Computed values

When orthorhombic ScZr₃Co₂(001) [Cmme, no. 67] is calculated with the study of a molecule's splitting in DFT (r²SCAN, on a path from the gas that only a learned potential relaxed) (remark: on the Zr side of (001)), the barrier to splitting gaseous H2 in r2SCAN is 0 eV.

When cubic Cu₃ZnN(211) [Pm-3m, no. 221] is calculated with r2SCAN (remark: on (211), next to Cu), the barrier to splitting gaseous H2 in r2SCAN is 0.67 eV, the energy of H2's fragments side by side in r2SCAN is 0.12 eV and the transition-state energy for splitting H2 in r2SCAN is 0.67 eV.

When orthorhombic ZrCuSn(101) [Pnma, no. 62] is calculated with r2SCAN (remark: on (101), with the saddle 0.54 eV below the gas), the barrier to splitting gaseous H2 in r2SCAN is 0 eV.

We ran the study of a molecule's splitting in DFT (r²SCAN, on a path from the gas that only a learned potential relaxed) on orthorhombic Sc₄O(041) [Cmce, no. 64] (remark: on (041)) and found that its barrier to splitting gaseous H2 in r2SCAN is 0 eV.

When the (100) surface of In3GaSb4 [P-43m] is calculated with r2SCAN (remark: on (100), next to In and Sb), the barrier to splitting gaseous H2 in r2SCAN is 0.913 eV, the energy of H2's fragments side by side in r2SCAN is 0.33 eV and the transition-state energy for splitting H2 in r2SCAN is 0.91 eV.

When the (100) surface of Y5Ge4 [Cmce] is calculated with the study of a molecule's splitting in DFT (r²SCAN, on a path from the gas that only a learned potential relaxed) (remark: on (100)), the barrier to splitting gaseous H2 in r2SCAN is 0 eV.

When the (001) surface of GdNi2Sn [Pmma] is calculated with r2SCAN (remark: on (001), next to Gd and Sn), the barrier to splitting gaseous H2 in r2SCAN is 0.29 eV, the barrier to splitting adsorbed H2 in r2SCAN is 0.42 eV, the transition-state energy for splitting H2 in r2SCAN is 0.29 eV and the energy of H2's fragments side by side in r2SCAN is 0.02 eV.

When tetragonal Ag₂HgGeSe₄(102) [I-42m, no. 121] is calculated with r2SCAN (remark: on (102), next to Ge and Se), the barrier to splitting gaseous H2 in r2SCAN is 0.84 eV, the transition-state energy for splitting H2 in r2SCAN is 0.84 eV and the energy of H2's fragments side by side in r2SCAN is -0.24 eV.

We ran r2SCAN on tetragonal Hf₂TaGe₂(211) [P4/mbm, no. 127] (remark: on (211), with the saddle 0.66 eV below the gas) and found that its barrier to splitting gaseous H2 in r2SCAN is 0 eV.

We ran the study of a molecule's splitting in DFT (r²SCAN, on a path from the gas that only a learned potential relaxed) on orthorhombic YNiC₂(111) [Amm2, no. 38] (remark: on the YNi side of (111)) and found that its barrier to splitting gaseous H2 in r2SCAN is 0 eV.

When monoclinic ordered ZnTe₀.₅S₀.₅(010) [Cm, no. 8] is calculated with r2SCAN (remark: on (010), next to S and Zn), the barrier to splitting gaseous H2 in r2SCAN is 1.163 eV, the energy of H2's fragments side by side in r2SCAN is 1.03 eV and the transition-state energy for splitting H2 in r2SCAN is 1.16 eV.

When orthorhombic Mo₂Ni₆P₃(010) [Pmmn, no. 59] is calculated with r2SCAN (remark: on the Ni side of (010), with the saddle 0.58 eV below the gas), the barrier to splitting gaseous H2 in r2SCAN is 0 eV.

When the (121) surface of Mg4In [I4/m] is calculated with r2SCAN (remark: on (121), next to Mg), the barrier to splitting gaseous H2 in r2SCAN is 0.882 eV, the energy of H2's fragments side by side in r2SCAN is -0.36 eV and the transition-state energy for splitting H2 in r2SCAN is 0.88 eV.

When the (001) surface of GaSn2Bi [I-42d] is calculated with r2SCAN (remark: on the Sn side of (001), next to Sn), the barrier to splitting gaseous H2 in r2SCAN is 0.89 eV, the energy of H2's fragments side by side in r2SCAN is -0.33 eV and the transition-state energy for splitting H2 in r2SCAN is 0.89 eV.

We ran r2SCAN on the (131) surface of Sc5O6 [C2/m] (remark: on (131), nearest to Sc) and found that its barrier to splitting gaseous H2 in r2SCAN is 0.021 eV.

We ran r2SCAN on cubic ordered InAs₀.₇₅P₀.₂₅(100) [P-43m, no. 215] (remark: on (100), next to In) and found that its barrier to splitting gaseous H2 in r2SCAN is 0.957 eV and its transition-state energy for splitting H2 in r2SCAN is 0.96 eV.

We ran r2SCAN on rhombohedral Mn₃WS₆(11-23) [R3, no. 146] (remark: on the Mn2S3 side of (11−23), next to Mn and S) and found that its barrier to splitting gaseous H2 in r2SCAN is 0.796 eV, its energy of H2's fragments side by side in r2SCAN is 0.36 eV and its transition-state energy for splitting H2 in r2SCAN is 0.80 eV.

When tetragonal KMn₂N₂(001) [I4/mmm, no. 139] is calculated with r2SCAN (remark: on (001), next to K and N), the barrier to splitting gaseous H2 in r2SCAN is 0.133 eV, the energy of H2's fragments side by side in r2SCAN is 0.12 eV and the transition-state energy for splitting H2 in r2SCAN is 0.13 eV.

We ran r2SCAN on tetragonal Mg₃ZrCd₄(112) [P4/mmm, no. 123] (remark: on (112), with the saddle 0.39 eV below the gas) and found that its barrier to splitting gaseous H2 in r2SCAN is 0 eV.

When monoclinic Gd₄Ni₃C₅(001) [C2/m, no. 12] is calculated with r2SCAN (remark: on (001), with the saddle 0.08 eV below the gas), the barrier to splitting gaseous H2 in r2SCAN is 0 eV.

We ran r2SCAN on Mo₆Fe₇ μ phase(0001) (remark: on the Mo side of (0001), with the saddle 0.55 eV below the gas) and found that its barrier to splitting gaseous H2 in r2SCAN is 0 eV.

When monoclinic Re₃Ni₇(11-2) [C2/m, no. 12] is calculated with r2SCAN (remark: on (11−2), with the saddle 0.51 eV below the gas), the barrier to splitting gaseous H2 in r2SCAN is 0 eV.

When monoclinic Mg₈Tl(001) [C2/m, no. 12] is calculated with r2SCAN (remark: on (001), next to Mg), the barrier to splitting gaseous H2 in r2SCAN is 0.903 eV, the transition-state energy for splitting H2 in r2SCAN is 0.90 eV and the energy of H2's fragments side by side in r2SCAN is -0.23 eV.

When rhombohedral Pt₂AuIn₄(10-11) [R-3m, no. 166] is calculated with r2SCAN (remark: on (10−11), next to Pt), the barrier to splitting gaseous H2 in r2SCAN is 0.534 eV and the transition-state energy for splitting H2 in r2SCAN is 0.53 eV.